{"compound": "surface reaction MoO2I2_ads → MoOI2_ads + O_ads on single-crystal Mo(110)", "method": "rev-vdW-DF2", "remark": "this method missed its lab check; it probably has a faster way to split", "activation barrier from the adsorbed reactant [eV]": 0.42, "energy of the transition state relative to the gas-phase reactant [eV]": -5.86}
{"compound": "surface reaction CH3C(CH)CHC(CH2)CH3_ads → CH3C(C)CHC(CH2)CH3_ads + H_ads on single-crystal Ru(0001)", "method": "optB88-vdW//rev-vdW-DF2", "remark": "the same calculation in rev-vdW-DF2 missed its lab check", "activation barrier from the adsorbed reactant [eV]": 0.21}